AlPO4 in Cmcm (compare: structure) was studied in RPBE against the same structure, where its RPBE energy relative to the lower-energy structure reported for its trial equals 144 meV/atom.